{"formula": "monoclinic AlNbO4", "case": "manganese atom occupying an aluminum lattice site, site fraction 1/6", "xc": "GGA-PBEsol", "total spin magnetic moment of the cell [μ_B]": 4, "maximum spin magnetic moment on a single atom [μ_B]": 3.221}
{"formula": "NiCr2S4", "sg": "I4_1/amd", "case": "zinc atom occupying a nickel lattice site, site fraction 1/4", "xc": "r2SCAN-L", "remark": "doubtful", "density of electronic states g(E) within roughly 0.4 eV on either side of the Fermi level [states/eV per atom]": 0.410, "spin polarization P close to the Fermi level [%]": 79.50, "total spin magnetic moment of the cell [μ_B]": 18.14, "maximum spin magnetic moment on a single atom [μ_B]": 2.722}
{"formula": "TaAu2Cu", "case": "(110) film, approximately 8 Å thick", "xc": "r²SCAN", "density of electronic states g(E) within roughly 0.2 eV on either side of the Fermi level [states/eV per atom]": 0.659}
{"formula": "Nb6RhAu", "sg": "Pm-3", "case": "neutral Au vacancy, 32-atom cell", "xc": "r²SCAN", "density of electronic states g(E) within roughly 0.4 eV on either side of the Fermi level [states/eV per atom]": 0.962}
{"formula": "InGa2As3", "sg": "C2", "case": "(100) surface, 18.4 Å film", "xc": "r2SCAN+D3(BJ)-ATM", "E_vac − E_CBM [eV]": 4.04}
{"formula": "CaPt4Ge2", "sg": "P4_2/mnm", "case": "neutral interstitial germanium, 28-atom cell, chemical potentials of the pure elements", "xc": "r²SCAN", "E_form [eV]": 2.39}
{"formula": "Sc3GeTe2", "sg": "Fddd", "xc": "HISS", "density of electronic states g(E) within roughly 0.4 eV on either side of the Fermi level [states/eV per atom]": 0.326}
{"formula": "AlCl3", "sg": "R-3", "xc": "rVV10", "remark": "doubtful", "electron effective mass m* [m0]": 0.47}
{"formula": "(110)-oriented BSi2P surface", "sg": "I-42d", "case": "5.3-Å-thick slab", "xc": "GGA-PBEsol", "E_vac − E_F [eV]": 4.77}
{"formula": "TiS", "sg": "P-6m2", "case": "molybdenum atom occupying a titanium lattice site, site fraction 1/18", "xc": "SOGGA", "remark": "doubtful: it includes the strain energy of another functional's geometry", "ΔE_sub [eV]": 2.15}
{"formula": "La2Ni2Ga", "sg": "C2/c", "xc": "r²SCAN", "cell volume per atom [Å3/atom]": 20.4}
{"formula": "BeSe2", "sg": "Pa-3", "xc": "GGA-PBEsol", "cell volume per atom [Å3/atom]": 16.8}
{"formula": "Sr2LaInTe4", "sg": "P2/m", "case": "neutral vacant strontium site (site 1 of 2), 32-atom cell, chemical potentials of the pure elements", "xc": "GGA-PBEsol", "remark": "doubtful", "E_form [eV]": 3.84}
{"formula": "(010)-oriented V3WRu2 surface", "sg": "Cmmm", "case": "6.4-Å-thick slab", "xc": "HSE06", "remark": "doubtful: it includes the strain energy of another functional's geometry", "surface energy [J/m^2]": 3.39}
{"formula": "(11-20)-oriented SrNiH6 surface", "sg": "R-3m", "case": "7.0-Å-thick slab", "xc": "GGA-PBEsol", "surface energy [J/m^2]": 0.68}
{"formula": "(001)-oriented ZrCuGe surface", "sg": "P4/nmm", "case": "6.7-Å-thick slab", "xc": "GGA-PBEsol", "E_vac − E_F [eV]": 3.55}
{"formula": "CoPt3Cu5", "sg": "Fmm2", "xc": "GGA-PBEsol", "cell volume per atom [Å3/atom]": 12.7}
{"formula": "(110)-oriented Fr2RbLuF6 surface", "sg": "Fm-3m", "case": "10.2-Å-thick slab", "xc": "GGA-PBEsol", "VBM depth below vacuum [eV]": 6.40}
{"formula": "η2-AlCu", "case": "gallium atom occupying a copper lattice site (site 2 of 3), 20% Ga doping", "xc": "HSEsol", "density of electronic states g(E) within roughly 0.4 eV on either side of the Fermi level [states/eV per atom]": 0.236}
{"formula": "SnS2", "sg": "R-3m", "xc": "r2SCAN+rVV10", "cell volume per atom [Å3/atom]": 23.0}
{"formula": "Hf3SnSe8", "sg": "P2/m", "case": "sheet, 1 layer", "xc": "SCAN+rVV10", "cleavage energy [J/m^2]": 0.25}
{"formula": "ZrSnS3Se", "sg": "Pmn21", "case": "Ga substituting for Sn, 1 in 4", "xc": "LDA", "remark": "doubtful: it includes the strain energy of another functional's geometry", "ΔE_sub [eV]": 0.41}
{"formula": "pinchite (Hg5O4Cl2)", "case": "sulfur atom occupying an oxygen lattice site, site fraction 1/16", "xc": "HSE06", "unit-cell parameter a [Å]": 6.258, "unit-cell parameter b [Å]": 12.06, "c-axis lattice parameter [Å]": 11.76, "mean dopant–neighbour distance over the 3 closest atoms [Å]": 2.365, "volumetric strain based on volume per atom [%]": 2.952}
{"formula": "(11-20)-oriented VMoMnFeAl surface", "sg": "R3m", "case": "6.1-Å-thick slab", "xc": "r²SCAN", "density of electronic states g(E) within roughly 0.2 eV on either side of the Fermi level [states/eV per atom]": 0.915}